{"compound": "indium–mercury neutral-atom pair in isolation", "system": "lowest electronic state found, the interaction energy over the bare nuclei's repulsion", "method": "scalar-relativistic r2SCAN", "remark": "not checked against measurements", "screening function (0.9 Å apart)": 0.00824, "screening function (1 Å apart)": 0.00585, "screening function (1.1 Å apart)": 0.00419, "screening function (1.2 Å apart)": 0.00302, "screening function (1.3 Å apart)": 0.00214, "screening function (1.4 Å apart)": 0.00151}
{"compound": "indium zinc oxide (amorphous, 2 In per 1 Zn)", "system": "O atom (bonded to 3 In and 1 Zn; 3.64 Å from the defect) at an O vacancy (charge +2; the missing O was bonded to 3 In; nearest metals In at 2.2 Å, In at 2.2 Å, In at 2.8 Å, In at 3.3 Å and In at 3.6 Å)", "method": "LAK on r2SCAN geometries", "remark": "such values missed their lab check; a learned potential made the glass; includes a lasting rearrangement of the glass", "quadrupole coupling C_Q of ¹⁷O [MHz]": 3.92}
{"compound": "clean W(110)", "system": "reaction BuPO3H2 → O2P(OH)Bu* + H* (by O-H scission; BuPO3H2 = butylphosphonic acid), 1.13 nm² cell", "method": "optB88-vdW//r2SCAN+rVV10", "remark": "not checked against measurements", "reaction energy (from the separated reactants to the adsorbed products, with the surface annealed) [eV]": -3.48}
{"compound": "intermetallic Al5Mo", "space_group": "R-3c, rhombohedral", "system": "Al vacancy", "method": "PBEsol + transition-state theory with r2SCAN vibrations", "remark": "the same calculation in r2SCAN missed its lab check on diffusion in compounds", "log10 of the defect's own diffusion coefficient in cm²/s at 300 °C (along c)": -7.8}